Simulation summary

At the r2SCAN meta-GGA level, PrMg8Pt (P4/m) shows a mass density of 3.93 g/cm3, a decomposition energy (negative if stable) of 129 meV per atom and a density of states at the Fermi level of 0.63 per eV per atom.
According to r2SCAN+D4, H4POCl (P1) has a mass density of 1.53 g/cm3 and a decomposition energy (negative if stable) of 126 meV per atom.
According to DFT (PBE), CrBO3 (R-3c) has a mass density of 4.16 g/cm3, a decomposition energy (negative if stable) of 8 meV per atom and a cohesive energy (E_coh) of 6.11 eV/atom.
According to r2SCAN meta-GGA, La2AgAl3 (P6/mmm) has a mass density of 5.22 g/cm3, a decomposition energy (negative if stable) of 26 meV per atom, a cohesive energy (E_coh) of 4.04 eV/atom and a density of states at the Fermi level of 0.61 per eV per atom.
At the r2SCAN+rVV10 level, GdNiZnGa2Al (Cmcm) shows a mass density of 7.50 g/cm3, a decomposition energy (negative if stable) of 94 meV per atom, a cohesive energy (E_coh) of 3.99 eV/atom and a density of states at the Fermi level of 0.24 per eV per atom.
At the r2SCAN+D4 level, ordered Au3I0.5Br1.5 (Cmcm) shows a mass density of 9.37 g/cm3 and a decomposition energy (negative if stable) of 50 meV per atom.
According to HSE06 hybrid DFT, Hf7Ge3O20 (I41/a) has a mass density of 9.19 g/cm3 and a decomposition energy (negative if stable) of 20 meV per atom.
At the r2SCAN meta-GGA level, Fe3Pb (Pm-3m) shows a mass density of 10.47 g/cm3, a decomposition energy (negative if stable) of 363 meV per atom, a cohesive energy (E_coh) of 3.84 eV/atom and a density of states at the Fermi level of 0.47 per eV per atom.